DFT results

compound	space group	system	functional	remark	ΔE_rxn per atom removed (overall reaction) [eV]
Rh(111) surface with an adatom	-	reaction Rh* + 2 HCl(g) + CO(g) → RhCl2(CO)(g) + H2(g) at the added Rh atom (originally bonded to 3 Rh), 1.55 nm² surface cell	rev-vdW-DF2//r2SCAN+rVV10	not checked against measurements; its electronic state is in doubt; r2SCAN+rVV10's magnetism here may be an artefact	-0.75
HfO2(-111) (monoclinic, fluorinated surface, 18.3 F/nm²)	-	reaction Hf* + 4 F* + 3 CH3COOH(g) → Hf vacancy + HfF(CH3COO)3(g) + 3 HF(g) at a top Hf atom (originally bonded to already come out onto the surface, 6.3 Å from its site, and has 6 F), 1.31 nm² cell of a rebuilt version of the surface	ωB97M-V//r2SCAN+rVV10	r2SCAN+rVV10 missed its lab check on which materials etch; the surface has many rebuilt forms, and lower ones may exist; the surface is metastable, as it has a lower form	2.96
fluorinated (0001)-oriented alpha-phase Al2O3, fluorine areal density 10.2×10¹⁴ cm⁻²	-	reaction Al* + 3 F* + 2 HNMe2(g) → Al vacancy + AlF(NMe2)2(g) + 2 HF(g) at a top Al atom (originally bonded to 3 F and 3 O), 1.37 nm² cell of a rebuilt version of the surface	rev-vdW-DF2//r2SCAN+rVV10	r2SCAN+rVV10 missed its lab check on which materials etch; the starting site has a lower form; the surface has many rebuilt forms, and lower ones may exist	5.94
MgF2(110)	-	reaction Mg* + 2 F* + PMe3(g) → Mg vacancy + MgF2(PMe3)(g) at a top Mg atom (originally bonded to 5 F), 1.58 nm² surface cell	ωB97M-V//r2SCAN+rVV10	not checked against measurements	4.94
SnF4 in its bulk form	I4/mmm	etch reaction SnF4(s) + CH4(g) → SnF3(CH3)(g) + HF(g)	RPBE//r2SCAN+rVV10	only r2SCAN+rVV10 has a lab check's verdict	0.56
amorphous AlF3	-	reaction Al* + 3 F* + 3 Hacac(g) → Al vacancy + Al(acac)3(g) + 3 HF(g) at a top Al atom (originally bonded to 5 F), 1.39 nm² cell	rev-vdW-DF2//r2SCAN+rVV10	r2SCAN+rVV10 missed its lab check on which materials etch; one site of one small amorphous model	2.78
ScF3 in its bulk form	Pm-3m	etch reaction ScF3(s) + 2 PMe3(g) → ScF3(PMe3)2(g)	RPBE//r2SCAN+rVV10	only r2SCAN+rVV10 has a lab check's verdict	0.93
ZnCl2 in its bulk form	Pna21	etch reaction ZnCl2(s) + 2 CH3CN(g) → ZnCl2(CH3CN)2(g)	HSE06-D3(BJ)//r2SCAN+rVV10	only r2SCAN+rVV10 has a lab check's verdict	0.49
fluorinated wurtzite ZnO (10-10) surface with an F coverage of 11.9 nm⁻²	-	reaction Zn* + 2 F* + H(Me2amd)(g) → Zn vacancy + ZnF(Me2amd)(g) + HF(g) (Me2amd = N,N'-dimethylacetamidinate) at a top Zn atom (originally bonded to 4 F and 1 O), 1.34 nm² surface cell	r2SCAN+rVV10	this method missed its lab check on which materials etch; the surface is metastable, as it has a lower form	2.62
TiO2 in its bulk form	I41/amd	etch reaction TiO2(s) + 4 CH3OH(g) → Ti(OCH3)4(g) + 2 H2O(g)	RPBE//r2SCAN+rVV10	only r2SCAN+rVV10 has a lab check's verdict	0.05
amorphous HfF4	-	reaction Hf* + 4 F* + Hhfac(g) → Hf vacancy + HfF3(hfac)(g) + HF(g) at a top Hf atom (originally bonded to 6 F), 1.39 nm² cell	HSE06-D3(BJ)//r2SCAN+rVV10	r2SCAN+rVV10 missed its lab check on which materials etch; one site of one small amorphous model	2.61
HfF4(100)	-	reaction Hf* + 4 F* + 2 HCOOH(g) → Hf vacancy + HfF2(HCOO)2(g) + 2 HF(g) at a top Hf atom (originally bonded to 6 F), 1.52 nm² surface cell	RPBE//r2SCAN+rVV10	r2SCAN+rVV10 missed its lab check on which materials etch	1.59
bulk InF3	R-3c	etch reaction InF3(s) + 2 HNMe2(g) → InF(NMe2)2(g) + 2 HF(g)	rev-vdW-DF2//r2SCAN+rVV10	only r2SCAN+rVV10 has a lab check's verdict	3.76
bulk NiCl2	R-3m	etch reaction NiCl2(s) + 2 Hacac(g) → Ni(acac)2(g) + 2 HCl(g)	ωB97M-V//r2SCAN+rVV10	only r2SCAN+rVV10 has a lab check's verdict; another spin state is close in energy	2.11
amorphous-state AlOF	-	reaction Al* + 3 F* + Sn(acac)2(g) → Al vacancy + AlF2(acac)(g) + SnF(acac)(g) at a top Al atom (originally bonded to 4 F and 2 O), 1.39 nm² cell of a rebuilt version of the surface	HSE06-D3(BJ)//r2SCAN+rVV10	r2SCAN+rVV10 missed its lab check on which materials etch; one site of one small amorphous model	3.85
bulk ZrF4	C2/c	etch reaction ZrF4(s) + HBr(g) → ZrF3Br(g) + HF(g)	r2SCAN+rVV10	-	2.77
Cr2O3 in its bulk form	R-3c	etch reaction 1/2 Cr2O3(s) + 3 Hacac(g) → Cr(acac)3(g) + 1.5 H2O(g)	rev-vdW-DF2//r2SCAN+rVV10	only r2SCAN+rVV10 has a lab check's verdict	-0.31
MgCl2(10-14)	-	reaction Mg* + 2 Cl* + 2 H(Me2amd)(g) → Mg vacancy + Mg(Me2amd)2(g) + 2 HCl(g) (Me2amd = N,N'-dimethylacetamidinate) at a top Mg atom (originally bonded to 5 Cl), 1.56 nm² surface cell	rev-vdW-DF2//r2SCAN+rVV10	r2SCAN+rVV10 missed its lab check on which materials etch	3.62
LaF3(0001)	-	reaction La* + 3 F* + 3 Hhfac(g) → La vacancy + La(hfac)3(g) + 3 HF(g) at a top La atom (originally bonded to 9 F), 1.33 nm² surface cell	rev-vdW-DF2//r2SCAN+rVV10	r2SCAN+rVV10 missed its lab check on which materials etch	4.36
fluorinated bixbyite In2O3(111), F areal density 3.4 × 10¹⁴ cm⁻²	-	reaction In* + 3 F* + 3 Hhfac(g) → In vacancy + In(hfac)3(g) + 3 HF(g) at a top In atom (originally bonded to 3 O and 3 F), 1.78 nm² surface cell	r2SCAN+rVV10	this method missed its lab check on which materials etch	4.60
bulk YF3	Pnma	etch reaction YF3(s) + 3 H2(g) → YH3(g) + 3 HF(g)	ωB97M-V//r2SCAN+rVV10	only r2SCAN+rVV10 has a lab check's verdict	11.93
fluorinated bixbyite Y2O3(111), F areal density 3.1 × 10¹⁴ cm⁻²	-	reaction Y* + 3 F* + 3 CH4(g) → Y vacancy + Y(CH3)3(g) + 3 HF(g) at a top Y atom (originally bonded to 3 O and 3 F), 1.94 nm² surface cell	r2SCAN+rVV10	this method missed its lab check on which materials etch	17.04
clean NiO(100)	-	reaction Ni* + 2 H(Me2amd)(g) → Ni vacancy holding 2 H + Ni(Me2amd)2(g) (Me2amd = N,N'-dimethylacetamidinate) at a top Ni atom (originally bonded to 5 O), 1.38 nm² surface cell	ωB97M-V//r2SCAN+rVV10	r2SCAN+rVV10 missed its lab check on which materials etch	1.36
GaF3 in its bulk form	R-3c	etch reaction GaF3(s) + 3 HCl(g) → GaCl3(g) + 3 HF(g)	ωB97M-V//r2SCAN+rVV10	only r2SCAN+rVV10 has a lab check's verdict	1.57
unmodified (-111) face of monoclinic-phase HfO2	-	reaction Hf* + 4 Hacac(g) → Hf vacancy holding 4 H + Hf(acac)4(g) at a top Hf atom (originally bonded to 6 O), 1.31 nm² surface cell	r2SCAN+rVV10	this method missed its lab check on which materials etch	-2.53
bare (010) face of beta-phase Ga2O3	-	reaction Ga* + 3 CH3COOH(g) → Ga vacancy holding 3 H + Ga(CH3COO)3(g) at a top Ga atom (originally bonded to 3 O), 1.37 nm² surface cell	RPBE//r2SCAN+rVV10	r2SCAN+rVV10 missed its lab check on which materials etch; the surface is metastable, as it has a lower form	-3.08
Cu2O in its bulk form	Pn-3m	etch reaction 1/2 Cu2O(s) + Htfac(g) → Cu(tfac)(g) + 0.5 H2O(g) (tfac = trifluoroacetylacetonate)	RPBE//r2SCAN+rVV10	only r2SCAN+rVV10 has a lab check's verdict	1.20
bulk Ru crystal	P63/mmc	etch reaction Ru(s) + 3 HCOOH(g) → Ru(HCOO)3(g) + 1.5 H2(g)	RPBE//r2SCAN+rVV10	only r2SCAN+rVV10 has a lab check's verdict	2.66